At the DFT (LDA) level, Pt substituting for Ga in chalcopyrite AgGaS2 [I-42d] (1 in 8) (remark: doubtful: the moment doesn't fit the electron count, so bands are partly filled on this k-mesh) shows a calculated HOMO-LUMO gap of 0.000 eV. According to DFT-HSE06, neutral V_Ge (site 4 of 8) in monoclinic NiPtTi2Ge2 [No. 6] (48-atom supercell) has a calculated HOMO-LUMO gap of 0.161 eV. According to DFT-HSE06, Cl_S (site 10 of 10) in triclinic Ta3S5 [No. 1] (5% Cl doping) has a calculated HOMO-LUMO gap of 0.000 eV. According to DFT-r2SCAN, neutral V_Ga (next to 4 Sb) in monoclinic Ga2In3P2Sb3 [No. 8] (30-atom supercell) has a calculated HOMO-LUMO gap of 0.000 eV. At the r²SCAN+D3(BJ)-ATM+SOC level, neutral V_P in monoclinic ordered GaP0.5As0.5 [No. 11] (32-atom supercell) shows a calculated HOMO-LUMO gap of 0.000 eV. According to r²SCAN0, Te_Br (3-fold site) in monoclinic CaLi2Br4 [No. 12] (1-in-20 replacement) has a calculated HOMO-LUMO gap of 2.804 eV, a cell spin magnetic moment of 1 Bohr magnetons and a maximum spin magnetic moment on a single atom of 0.603 Bohr magnetons. At the r²SCAN+D3(BJ)-ATM level, neutral V_O in cubic Al2Ti6O [No. 225] (36-atom supercell) shows a calculated HOMO-LUMO gap of 0.000 eV. According to RS-DDH, P_Te in alpha-TeO2 [No. 92] (1-in-8 replacement) (remark: doubtful) has a calculated HOMO-LUMO gap of 1.173 eV.